{"formula": "aqueous cleavage of the Si-O bond of Si(OH)3-OH by OH⁻", "case": "3 extra explicit H2O, [etchant] = 1 M, associative pathway", "xc": "DLPNO-CCSD(T)/CBS//B3LYP-D4 plus ωB97M-V/SMD solvation", "remark": "this method missed its lab check", "Gibbs energy of the reactant complex relative to the separated reactants (25 °C) [kJ/mol]": -8.2, "Gibbs energy of the first transition state relative to the separated reactants (Si-O forms, 25 °C) [kJ/mol]": 43.3, "Gibbs energy of the intermediate relative to the separated reactants (adduct, 25 °C) [kJ/mol]": 12.1, "Gibbs energy of the second transition state relative to the separated reactants (Si-O breaks, 25 °C) [kJ/mol]": 41.1, "Gibbs energy of the product complex relative to the separated reactants (25 °C) [kJ/mol]": -12.0}
{"formula": "one zinc atom incorporated on the aluminum sublattice of NiAl at 2.1 Å below the Al/Ni-terminated (110) face", "xc": "r2SCAN+rVV10 on rescaled rev-vdW-DF2 geometries", "remark": "the same calculation in rev-vdW-DF2 missed its lab check on pure metals", "substitution energy (Zn taken from solid Zn, Al returned to solid Al) [eV]": 0.93, "segregation energy (from the like site 4.2 Å deep, negative if this site is favored) [eV]": 0.11}
{"formula": "free-standing pristine monolayer 1T-PtSe2", "xc": "r2SCAN+rVV10", "highest filled level relative to the vacuum [eV]": -5.87, "lowest empty level relative to the vacuum [eV]": -4.30}
{"formula": "gaseous Ni(EtCp)", "case": "name: (ethylcyclopentadienyl)nickel", "xc": "ωB97M-V//ωB97X-D3(BJ)", "vertical ionization energy [eV]": 6.65}
{"formula": "a-In–Ga–Zn–O with cation ratio In:Ga:Zn = 4:1:1", "case": "In atom (bonded to 5 O; 3.70 Å from the defect) at interstitial H (charge -1; as a hydroxyl; nearest metals Ga at 2.5 Å, Zn at 2.7 Å, In at 2.7 Å, Zn at 3.1 Å and In at 3.2 Å)", "xc": "HSE06 on r2SCAN geometries", "remark": "such values missed their lab check, which had only other elements; a learned potential made the glass; it may ionize in a larger cell; metals trap two of the electrons, and in HSE06 such forms are almost never as stable as charge +1", "quadrupole coupling C_Q of ¹¹⁵In [MHz]": 88}
{"formula": "Al(CH3)F2* → Al(CH3)F* + F* on W(110)", "xc": "r2SCAN+rVV10//rev-vdW-DF2", "remark": "the same calculation in rev-vdW-DF2 missed its lab check", "activation barrier from the adsorbed reactant [eV]": 0.70, "energy of the transition state relative to the gas-phase reactant [eV]": -1.55}
{"formula": "alpha-Ga2O3", "sg": "R-3c", "case": "Mn on Ga's site, with the pure elements as reservoirs", "xc": "HSE06 hybrid DFT", "remark": "a hybrid suits this metal reservoir poorly; not checked against measurements", "formation energy with Fermi level in mid gap [eV]": -0.16, "most stable charge with Fermi level in mid gap [e]": 1, "formation energy with Fermi level at valence band top (charge +1) [eV]": -2.48, "formation energy with Fermi level at valence band top (charge 0) [eV]": -0.03, "formation energy with Fermi level at valence band top (charge -1) [eV]": 3.34}
{"formula": "the aqueous cleavage of the Si-O bond of SiF3-OSiH3 (a cluster model of SiO2) by NH3", "case": "3 further explicit waters, etchant at 1 mol/L, associative path", "xc": "PBE0-D3(BJ)/SMD//B3LYP-D4", "remark": "this method missed its lab check; no saddle was found, so a constrained structure stands in for it", "Gibbs energy of the first transition state relative to the separated reactants (Si-O forms, 25 °C) [kJ/mol]": 36.1}